Calculated properties

gaseous WCp(NO), name: (cyclopentadienyl)(nitrosyl)tungsten by G0W0@ωB97X-D3(BJ)//ωB97X-D3(BJ) (remark: not checked against measurements; a ground state's spin is unsure; spin-contaminated) => IE of occupied level 19, numbered from the top with degenerate levels merged 20.1 eV, IE of occupied level 20, numbered from the top with degenerate levels merged 20.5 eV, IE of occupied level 21, numbered from the top with degenerate levels merged 23.2 eV, IE of occupied level 22, numbered from the top with degenerate levels merged 27.6 eV, IE of occupied level 23, numbered from the top with degenerate levels merged 32.9 eV
(011̄2) TaN surface [P6̄m2], WC-type structure, 16.3 Å slab, cut between atomic planes 0.42 Å apart, with N outermost on one side and Ta on the other, reconstructed in a cell of 2.94 × 11.69 Å, on the side cut with N outermost, for the Ta atom 0.77 Å below the outermost atom by DFT-r2SCAN (remark: r2SCAN probably overstates the clean faces' magnetism) => Bader charge 2.05 e, closest Ta-N contact 1.922 angstrom, local magnetic moment 0.00 μB
the reaction NiCp(NO)* → Ni(cyclo[CCHCHCHCH])(NO)* + H* on Ni-terminated δ-Ni2Si(100) (axes b < a < c) precovered with 7.6 H per nm², 1.05 nm² cell by rev-vdW-DF2 (remark: the barrier may be too high, as the path starts above the reactants' lowest state; the layer rearranges into a higher form than its reference, and a lower one may exist) => C-H separation at the saddle point for the dissociating bond 1.88 angstrom, abs(ν_imag) at the TS, rigid slab 580 cm⁻¹, net QTAIM charge on the adsorbate in the transition state -0.63 e, change in forward activation energy on including zero-point energy -0.18 eV
amorphous InGaZnO_x (In/Ga/Zn molar ratio 4/1/1), Zn atom (neighbours O at 1.93, 1.98, 2.00 and 2.40 Å; H at 1.69 Å; nearest metal Ga at 2.92 Å; 1.69 Å from the defect) at interstitial H (charge -1; as H on metal; nearest metals Zn at 1.7 Å, In at 1.8 Å, Ga at 2.8 Å, In at 3.3 Å and In at 3.4 Å) by HSE06 ΔSCF on r²SCAN geometries (remark: not checked against measurements; a learned potential made the glass; usually not the lowest form at this charge; without the cell's charged background, about 0.2 eV higher per unit of positive charge) => Zn 2p core-level shift (CLS) from the mean Zn binding energy in the pristine film 0.35 eV
interstitially incorporated C close to where the SiO₂ film meets the 4H-SiC(112̄0) substrate, interface 2, site 0.7 Å inside 4H-SiC, bonding (1C, 3Si) at +2 and (1C, 3Si) at -2 by DFT-HSE06 (remark: one site in one model; not converged with the cell's size; its depth differs with its charge; this method missed its lab check) => ε(+2/+1) − E_VBM, 4H-SiC 0.27 eV, energy of the 4H-SiC CBM above the +2/+1 transition level 2.87 eV, (+2/+1) charge transition level above the VBM of amorphous SiO₂ 2.38 eV, E_C − E_t (+2/+1, a-SiO₂) 5.10 eV
NiSi [Pnma], free-standing 1.11 nm thick (001) film, 16 atomic layers, both faces Si-terminated and cut 0.59 Å above the next Ni layer, with 5.9 N atoms/nm² adsorbed in an ordered layer on the top face by RPBE on rescaled r²SCAN geometries => DOS at E_F per conductor atom 0.466 states/(eV atom)
HfO₂ + 6.25 at.% Y + 6.25 at.% Ta (cation basis), orthorhombic Pbca, antipolar, +2% biaxial strain relative to the polar phase's (001) plane, lowest-energy orientation for this phase, one Hf₂₈Y₂Ta₂O₆₄ SQS cell by DFT (LDA) (remark: not checked against measurements) => relative energy with respect to the ferroelectric Pca2_1 film -26.0 meV per formula unit
monoclinic ZrO₂, substitutional tantalum on the zirconium site paired with substitutional carbon on the oxygen site, charge 0, spin 1/2, on the O site with 4 Zr at a mean 2.21 Å, about C1 symmetry, nucleus: O with 4 Zr at 2.15 to 2.27 Å, 2.76 Å from the atom with the most spin by DFT-HSE06 (remark: this charge is never the stable one) => spin-up minus spin-down p occupation in the atom's PAW sphere 0.014 electrons
amorphous In-Ga-Zn oxide (In:Ga:Zn = 3:2:1), Ga atom (neighbours O at 1.82, 1.83 and 1.88 Å; H at 1.67 Å; nearest metal Ga at 2.78 Å; 1.67 Å from the defect) at an O vacancy holding one H (charge -1; as H on metal; the missing O was bonded to 2 In and 2 Ga; nearest metals Ga at 1.7 Å, Ga at 1.9 Å, In at 2.9 Å, In at 3.4 Å and In at 3.4 Å) by HSE06 on r²SCAN geometries (remark: such values missed their lab check; a learned potential made the glass; it may ionize in a larger cell; metals trap two of the electrons, and in HSE06 such forms are almost never as stable as charge +1; includes a lasting rearrangement of the glass) => ⁷¹Ga QCC (C_Q) -24.7 MHz, asymmetry η_Q of the quadrupole coupling tensor 0.60
heterostructure of monolayer ZrS₂ on polar monolayer CuBiP₂S₆, (√3×√3)R30° on (1×1), polar layer strained to fit, with ZrS₂ on its Cu-bearing face and its dipole pointing toward that face by r²SCAN+rVV10 (remark: not checked against measurements) => interlayer BE 17.15 meV/Å^2, interlayer spacing d (between the facing atomic planes) 3.050 angstrom, electrostatic potential step ΔV (upper minus lower vacuum) 0.301 V, net electron transfer from the polar layer into ZrS₂ 0.98 ×10¹² cm⁻²
amorphous In-Ga oxide (In:Ga = 1:2), O atom (neighbours Ga at 1.82 Å (which has 4 O), In at 2.21 Å (7 O), In at 2.22 Å (5 O); 2.97 Å from the defect) at an O vacancy (charge 0; the missing O was bonded to 1 In and 2 Ga; nearest metals In at 1.7 Å, Ga at 1.8 Å, Ga at 2.8 Å, Ga at 3.1 Å and In at 3.3 Å) by DFT-r2SCAN (remark: not checked against measurements; a learned potential made the glass; includes a lasting rearrangement of the glass; with the core hole its sign may differ) => ΔE_B(O 1s, initial state) with respect to the pristine-film O average -0.66 eV, initial-state contribution to the O 1s binding energy shift, referenced to the same atom with no defect present -0.45 eV
reaction TiCp2* + H* → Ti(Cp)* + CpH* on Si-terminated TiSi(210) (axes b < c < a) by optB88-vdW//rev-vdW-DF2 (remark: the same calculation in rev-vdW-DF2 missed its lab check; the surface itself rearranges; the path may rise further; a lower minimum lies just before the saddle; only an estimate, as no saddle converged) => energy barrier measured from the isolated adsorbed reactants 1.43 eV
second transition state of attack by aqueous HF with H₃O⁺ on the In₂O₃ model cluster InCl₂(H₂O)-OIn(OH)₂(H₂O) (In–O cleavage pathway), 3 further explicit waters, etchant at 1 mol/L, its parts already together, a path on which the metal first binds the new group; at this point: In-O breaks by ωB97M-V/SMD//B3LYP-D4 => In-O WBO (bond to leaving group) 0.06, IAO charge on the central In atom 1.37 e, IAO partial charge of the leaving oxygen atom -0.90 e
wurtzite-phase ZnO(101̄0) carrying 3.0 terminal OH/nm², 3.0 bridging OH/nm² and 3.0 H₂O/nm², reaction O-H* + ZnEt2 → O-ZnEt* + C2H6 (first ligand exchange), periodic surface cell, 1.34 nm² by r²SCAN+rVV10 (remark: not checked against measurements) => precursor-state adsorption energy before reaction (negative = bound) -0.84 eV, energy change on going from the separated reactants to the separated products -1.60 eV, reaction energy at the most stable site found, from separated reactants to separated products -1.86 eV, energy of reaction from isolated reactants to adsorbed products, before any product desorbs -1.91 eV, energy cost of desorbing the gaseous product from the surface 0.31 eV
4H-SiC [P63mc], Be on Si's site next to Sc on Si's site, 4H polytype, charge 0, spin 1/2, on the quasi-cubic site of Si and the quasi-cubic site of Si, about C1 symmetry, nucleus: Be with 4 C at 1.76 to 1.91 Å, part of the defect, 1.91 Å from the atom with the most spin by DD-PBE0 on HSE06 geometries => isotropic ⁹Be HFCC a_iso -0.48 MHz, axial component b of the beryllium-9 hyperfine tensor (A∥ = A_iso + 2b) -1.68 MHz, net spin within the atom's Voronoi cell 0.113 electrons
H-covered GaP(001)-2×2, neutral Bi atom on P's site, one H on each dimer, 1.18 nm² cell by rev-vdW-DF2//r²SCAN+rVV10 (remark: r2SCAN+rVV10 missed its lab check; includes a rearrangement of the surface) => segregation energy from the ninth atomic layer to the top atomic layer (a covered site) (negative if favourable) -0.46 eV
SiBr3I adsorbed on Si/Ti-terminated C54-TiSi2(131) (axes a < b < c) by RPBE//rev-vdW-DF2 (remark: the same calculation in rev-vdW-DF2 missed its lab check on binding energies; an adsorbate has partly split; some starts fell apart, so it may be short-lived) => harmonic-oscillator adsorption free energy at 10 Pa, 200 °C 0.27 eV, harmonic-oscillator adsorption free energy at 10 Pa, 300 °C 0.53 eV, harmonic-oscillator adsorption free energy at 10 Pa, 400 °C 0.78 eV
O vacancy with added NH near the interface of Al2O3 on As-terminated In0.5Ga0.5As(001), 1.0 Å deep in a-Al₂O₃ from interface 1 (top As-terminated (001) surface of In₀.₅Ga₀.₅As) by DFT-r2SCAN (remark: one site in one model; includes a wider rearrangement of the stack; not checked against measurements) => NH-radical binding energy (bound if >0), q = 0 before and after binding 5.68 eV, binding energy (positive if bound) relative to a free NH radical, Fermi level at the VBM of In₀.₅Ga₀.₅As 5.68 eV, binding energy of NH relative to the free radical (positive = bound), Fermi energy at the In₀.₅Ga₀.₅As gap centre 5.68 eV, NH removal energy to a free NH radical with E_F at the In₀.₅Ga₀.₅As conduction-band minimum 5.68 eV
zinc-blende GaP [F-43m], Ni on Ga's site, net spin 3 μB at charge 0 and 2 μB at charge -1 by DD-r²SCAN => ε(0/1-) − E_v 0.48 eV, E_c − ε(0/1-) 1.87 eV; vs observed: GaP (F-43m): defect level above the valence band 500 meV (for Ni, acceptor, Ni3+ (d7)), defect level below the conduction band 0.82 eV (for Ni, acceptor, one of two levels)
amorphous Ga2O3, Ga atom (bonded to 5 O at 1.88 to 2.00 Å), defect-free, quenched sample 6 by r²SCAN with semicore states (remark: such values missed their lab check; a learned potential made the glass) => ⁷¹Ga QCC (C_Q) 8.1 MHz
gaseous PH2(OMe), name: methoxyphosphine by binary-encounter-Bethe (BEB) theory on G0W0 levels//ωB97X-D3(BJ) (remark: this method missed its lab check) => maximum of the total ionization cross section σ_ion(E) for electron collisions 8.97 Å²
AlV₂C [P6₃/mmc], nitrogen trapped by the carbon vacancy, N at a site neighboring 6 V by RPBE on rescaled r²SCAN geometries (remark: not checked against measurements) => vacancy trapping energy of interstitial nitrogen neglecting zero-point energy (positive when trapping is favorable) 2.86 eV, N–vacancy binding energy (relative to interstitial N, positive for attraction, with r2SCAN ZPE correction) 2.86 eV
bare Ta(110), C atom (in C2H5Zn; bonded to 3 H and C) of reacted ZnEt2 (split into C2H5Zn (on Ta) and C2H5 (on Ta)), coverage 0.81 per nm² by PBEsol ΔSCF on r²SCAN+rVV10 geometries (remark: its lab check passed, but had no case like this; other products may be lower; a charge-transfer final state, so the main line may lie higher) => E_B(C 1s) (E_F = 0, calibrated to one experimental line) 284.38 eV
a shorted capacitor of polar (Pca21) Hf0.5Zr0.5O2 (001) between Ta-ended TaN(111) electrodes, 8 cation planes thick, ordered alloy, rock-salt TaN strained to fit the film, abrupt single-domain model, polarization counted from cubic fluorite, with 1 O removed for each outermost cation at its top interface by TASK on r²SCAN+rVV10 geometries (remark: not checked against measurements; an electrode reconstructed) => difference in average electron barrier height of the two interfaces (polarization up minus down) -1.12 eV
the aqueous cleavage of the Si-N bond of Si(NH2)2(OH)-NH2 (a cluster model of silicon nitride) by HO2⁻ (keeping its O-O bond), 3 further explicit waters, etchant at 1 mol/L, an alternative to the lowest path found, associative path by DLPNO-CCSD(T)/CBS//B3LYP-D4 plus ωB97M-V/SMD solvation (remark: this method missed its lab check; ωB97M-V's Si-N barriers are far below those from measured etch rates) => Gibbs free energy of activation ΔG‡ at 25 °C for the greatest climb from the reactants or any previously reached minimum 40.6 kJ mol⁻¹
hydrogen-passivated (2×1) reconstruction of the silicon (001) surface, outside the reaction site, reaction Si2Cl6(g) → Si2Cl5* + Cl* (dissociative adsorption) at neighbouring atoms of two dimers in one row (bare Si and bare Si), periodic surface cell, 2.36 nm² by rev-vdW-DF2//r²SCAN+rVV10 (remark: r2SCAN+rVV10 missed its lab check on barriers) => energy barrier measured from the adsorbed state 0.02 eV, energy of the transition state above the separated reactants -0.53 eV, reverse barrier 2.25 eV, overall energy barrier (largest rise from any state to a later one) 0.02 eV
AlN, substitutional chromium on the aluminum site, defect conc. 1E20/cm³, zero charge, 3 unpaired e⁻ by r²SCAN + T-matrix and Boltzmann transport (remark: this method missed its lab check; leaves out scattering by the defect's spin or reorientation) => mean inverse phonon lifetime at 2 THz from defect-induced force-constant changes alone 1.8 ns⁻¹, mean inverse phonon lifetime at 3 THz from defect-induced force-constant changes alone 13 ns⁻¹, mean inverse phonon lifetime at 4 THz from defect-induced force-constant changes alone 67 ns⁻¹, mean inverse phonon lifetime at 6 THz from defect-induced force-constant changes alone 110 ns⁻¹, mean inverse phonon lifetime at 8 THz from defect-induced force-constant changes alone 63 ns⁻¹, mean inverse phonon lifetime at 12 THz from defect-induced force-constant changes alone 30 ns⁻¹
N on Si's site with added H near the interface of SiO2 on Si0.75Ge0.25(001) strained to Si, at a depth of 8.1 Å in the Si₀.₇₅Ge₀.₂₅ from interface 1 by HISS (remark: one site in one model; one charge is only metastable; the passivant doesn't stay bonded at the defect; the same calculation in HSE06 missed its lab check) => (+1/0) charge transition level above the VBM of Si₀.₇₅Ge₀.₂₅ -0.28 eV
amorphous InGaZnO_x (In/Ga/Zn molar ratio 10/1/1), Zn atom (bonded to 4 O; 3.92 Å from the defect) at an O vacancy with one H 2.5 Å away (charge -1; as H on metal; the missing O was bonded to 2 In and 1 Ga; the metals nearest to the vacant site are In at 1.4 Å, Ga at 1.6 Å, In at 2.2 Å, In at 3.2 Å and In at 3.5 Å) by LAK on r²SCAN geometries (remark: such values missed their lab check; a learned potential made the glass; metals trap two of the electrons, and in HSE06 such forms are almost never as stable as charge +1) => ⁶⁷Zn quadrupole coupling constant (C_Q) 16.8 MHz
a single Ru adatom at a B step (with a triangular microfacet) of Ag(111) by DFT-PBEsol (remark: the same calculation in r2SCAN+rVV10 missed its lab check on metal adatoms; the adatom is metastable, as it's lower once it enters or rearranges the surface) => adsorption energy at the base of the step, with respect to an isolated atom (negative means binding) -4.148 eV
amorphous InGaZnO₄ quenched at 3 K/ps, Ga atom (with a share of the trapped electrons; neighbours O at 1.89, 1.95 and 1.95 Å; nearest metal In at 2.66 Å; 1.56 Å from the defect) at an O vacancy holding one H (charge -1; as H on metal; the missing O was bonded to 1 In, 1 Ga and 1 Zn; nearest metals Ga at 1.6 Å, In at 1.9 Å, Zn at 1.9 Å, Ga at 3.2 Å and In at 3.5 Å) by LAK on r²SCAN geometries (remark: such values missed their lab check; a learned potential made the glass; metals trap two of the electrons, and in HSE06 such forms are almost never as stable as charge +1; includes a lasting rearrangement of the glass) => ⁷¹Ga QCC (C_Q) 34.8 MHz, asymmetry η_Q of the quadrupole coupling tensor 0.16
reaction MoCp(CO)2(NO)* → Mo(cyclo[CCHCHCHCH])(CO)2(NO)* + H* on Mo(321) precovered with 10.8 NH per nm², cell cross-section 1.67 nm^2 by harmonic transition-state theory on r²SCAN+rVV10//rev-vdW-DF2 (remark: the same calculation in rev-vdW-DF2 missed its lab check on clean surfaces' barriers; the surface itself rearranges; an adsorbed state may be short-lived; it may split as it lands; the barrier may be far too high, as the path may not begin at the reactant's lowest pose; may be too fast, as any rise to the separated fragments isn't counted) => log10(k_f/s⁻¹) at 200 °C 1.6, log10(k_f/s⁻¹) at 300 °C 3.6, log10(k_f/s⁻¹) at 400 °C 5.0